First-principles data

At the LDA on rescaled PBEsol geometries level, the B step (close-packed, with a triangular microfacet) on the (111) surface of CoSi2 (fluorite structure, unreconstructed, terrace ending in a whole Si-Co-Si layer, one layer high, from the vicinal (553) surface with terraces 14.1 Å wide, second lowest-energy edge termination in PBEsol at midway chemical potentials, whose least coordinated atom is Si with 4 neighbours, with 1 more Si atom per period than the crystal and its terraces would have) (remark: the same calculation in r2SCAN+rVV10 missed its lab check) shows a step formation energy per period (chemical potentials midway between the pure elements' limits) of 1262 meV, a step formation energy per length (chemical potentials midway between the pure elements' limits) of 337.5 meV/Å, a step formation energy per period (Co-rich, at pure Co's chemical potential) of 1723 meV and a step formation energy per period (Si-rich, at pure Si's chemical potential) of 800 meV.
According to r2SCAN+rVV10 on rescaled PBEsol geometries, the step running along the [1$\bar{1}$0] direction on the (110) facet of WSi$_2$ (C11b structure, unreconstructed, one layer high, from the vicinal (1 1 -1) surface with terraces 7.8 Å wide, third lowest-energy edge termination in PBEsol at midway chemical potentials, whose least coordinated atom is W with 5 neighbours, with 1 fewer Si atom per period than the crystal and its terraces would have) (remark: this method missed its lab check; the unreconstructed terrace may be unstable against steps) has a step formation energy per period (chemical potentials midway between the pure elements' limits) of 1772 meV, a step formation energy per length (chemical potentials midway between the pure elements' limits) of 390.4 meV/Å, a step formation energy per period (W-rich, at pure W's chemical potential) of 1525 meV and a step formation energy per period (Si-rich, at pure Si's chemical potential) of 2019 meV.
At the r2SCAN+rVV10 on rescaled PBEsol geometries level, the step (edge ∥ [010]) on the (100) surface (Al termination) of NiAl in Pm$\bar{3}$m (stepped (401) surface, terraces 11.4 Å across, non-reconstructed one-layer step, edge termination of second-lowest PBEsol formation energy with chemical potentials halfway between their limits, most undercoordinated atom Al (6 neighbors), Al-enriched by 0.5 atoms per repeat length compared with bulk and terraces) (remark: this method missed its lab check; may include a rearrangement that the flat terrace's cell can't make) shows a step formation energy per period (chemical potentials midway between the pure elements' limits) of 570 meV, a step formation energy per length (chemical potentials midway between the pure elements' limits) of 199.4 meV/Å, a step formation energy per period (Ni-rich, at pure Ni's chemical potential) of 914 meV and a step formation energy per period (Al-rich, at pure Al's chemical potential) of 225 meV.
According to PBEsol, the step along [011] on the Al-ended (100) surface of RuAl in Pm-3m (unreconstructed, one layer high, from the vicinal (5 -1 1) surface with terraces 10.5 Å wide, second lowest-energy edge termination in PBEsol at midway chemical potentials, whose least coordinated atom is Al with 4 neighbours, with 1 more Al atom per period than the crystal and its terraces would have) (remark: the same calculation in r2SCAN+rVV10 missed its lab check) has a step formation energy per period (chemical potentials midway between the pure elements' limits) of 1887 meV, a step formation energy per length (chemical potentials midway between the pure elements' limits) of 448.1 meV/Å, a step formation energy per period (Ru-rich, at pure Ru's chemical potential) of 2501 meV and a step formation energy per period (Al-rich, at pure Al's chemical potential) of 1273 meV.
According to PBEsol, the close-packed A-step edge (square microfacet) on the (111) face of Rh in Fm$\bar{3}$m (vicinal model: unreconstructed (112), single-height steps, terrace width = 6.2 Å) (remark: the same calculation in r2SCAN+rVV10 missed its lab check) has a step formation energy per period of 574 meV and a step formation energy per length of 215.1 meV/Å.
At the LDA on rescaled PBEsol geometries level, the step running along the [001] direction on the (110) facet of Ta in Im$\bar{3}$m (vicinal model: unreconstructed (210), single-height steps, terrace width = 7.0 Å) (remark: the same calculation in r2SCAN+rVV10 missed its lab check) shows a step formation energy per period of 540 meV and a step formation energy per length of 165.8 meV/Å.
At the r2SCAN+rVV10 on rescaled PBEsol geometries level, the close-packed B-type step (triangular microfacet) on the (111) surface of Ir in Fm$\bar{3}$m (vicinal model: unreconstructed (331), single-height steps, terrace width = 5.5 Å) (remark: this method missed its lab check) shows a step formation energy per period of 679 meV and a step formation energy per length of 249.4 meV/Å.
According to RPBE on rescaled PBEsol geometries, the step along [01-1] (that of faces tilted towards (111)) on the (211) surface of Mo in Im-3m (unreconstructed, one layer high, from the vicinal (533) surface with terraces 14.4 Å wide) (remark: the same calculation in r2SCAN+rVV10 missed its lab check; not converged with the slab's thickness or the k-mesh; depends on the convention for the terraces' area, here their perpendicular projection) has a step formation energy per period of 303 meV and a step formation energy per length of 67.6 meV/Å.
At the RPBE on rescaled PBEsol geometries level, the close-packed B-type step (triangular microfacet) on the (111) surface of NiSi$_2$ (fluorite phase, stoichiometric monolayer step from vicinal (221), unreconstructed 11.0 Å terraces topped by an intact Si-Ni-Si triple layer, PBEsol-preferred edge termination at the middle of the chemical potential range, its most undercoordinated atom Ni with 6 neighbors) (remark: the same calculation in r2SCAN+rVV10 missed its lab check) shows a step formation energy per period of 274 meV and a step formation energy per length of 70.8 meV/Å.
According to r2SCAN+rVV10 on rescaled PBEsol geometries, the [11$\bar{2}$]-oriented open step edge on the (111) face of Al$_3$Sc (L12 structure, unreconstructed, one layer high, from the vicinal (132) surface with terraces 5.8 Å wide, second lowest-energy edge termination in PBEsol at midway chemical potentials, whose least coordinated atom is Al with 6 neighbours, with 0.33 fewer Sc atoms per period than the crystal and its terraces would have) (remark: this method missed its lab check) has a step formation energy per period (chemical potentials midway between the pure elements' limits) of 1645 meV, a step formation energy per length (chemical potentials midway between the pure elements' limits) of 164.6 meV/Å, a step formation energy per period (Al-rich, at pure Al's chemical potential) of 1319 meV and a step formation energy per period (Sc-rich, at pure Sc's chemical potential) of 1970 meV.
At the RPBE on rescaled PBEsol geometries level, the step running along the [1$\bar{1}$1] direction on the (110) facet of W in Im$\bar{3}$m (vicinal model: unreconstructed (3 2 $\bar{1}$), single-height steps, terrace width = 6.4 Å) (remark: the same calculation in r2SCAN+rVV10 missed its lab check) shows a step formation energy per period of 490 meV and a step formation energy per length of 176.9 meV/Å.
According to r2SCAN+rVV10 on rescaled PBEsol geometries, the close-packed A-step edge (square microfacet) on the (111) face of Al in Fm$\bar{3}$m (vicinal model: unreconstructed (335), single-height steps, terrace width = 9.0 Å) (remark: this method missed its lab check; not converged with the slab's thickness or the k-mesh) has a step formation energy per period of 282 meV and a step formation energy per length of 100.1 meV/Å.
At the RPBE on rescaled PBEsol geometries level, the step along [011] on the (100) surface of Cu in Fm-3m (unreconstructed, one layer high, from the vicinal (3 -1 1) surface with terraces 3.8 Å wide) (remark: the same calculation in r2SCAN+rVV10 missed its lab check) shows a step formation energy per period of 140 meV and a step formation energy per length of 53.7 meV/Å.
According to r2SCAN+rVV10 on rescaled PBEsol geometries, the step along [011] on the (100) surface of TiN in Fm-3m (unreconstructed, one layer high, from the vicinal (5 -1 1) surface with terraces 7.4 Å wide, lowest-energy edge termination in PBEsol at midway chemical potentials, whose least coordinated atom is N with 3 neighbours, with 0.5 more N atoms per period than the crystal and its terraces would have) (remark: this method missed its lab check) has a step formation energy per period (chemical potentials midway between the pure elements' limits) of 887 meV, a step formation energy per length (chemical potentials midway between the pure elements' limits) of 296.3 meV/Å, a step formation energy per period (Ti-rich, at pure Ti's chemical potential) of 1910 meV and a step formation energy per period (N-rich, at pure N's chemical potential) of -136 meV.
According to r2SCAN+rVV10 on rescaled PBEsol geometries, the [1$\bar{1}$00]-oriented open step edge on the (0001) face of Co in P6$_3$/mmc (unreconstructed monatomic steps, vicinal (1 1 $\bar{2}$ 10) surface, terrace width 6.1 Å, averaged over the two alternating steps) (remark: this method missed its lab check) has a step formation energy per period of 839 meV and a step formation energy per length of 196.4 meV/Å.
At the PBEsol level, the [1$\bar{2}$10] step (for a miscut toward (10$\bar{1}$0)) on the (10$\bar{1}$1) surface of Ru in P6$_3$/mmc (one-layer step derived from non-reconstructed vicinal (40$\bar{4}$3), 18.2 Å terraces capped by a narrowly spaced plane pair, second most energetically favorable edge termination at the PBEsol level, its lowest-coordination site being Ru with 6 nearest neighbors) (remark: the same calculation in r2SCAN+rVV10 missed its lab check; depends on the convention for the terraces' area, here their perpendicular projection) shows a step formation energy per period of 818 meV and a step formation energy per length of 304.3 meV/Å.